First-principles data

We ran HISS on tetragonal Ag4Al in I4/m and found that its calculated E_g is 0.00 eV.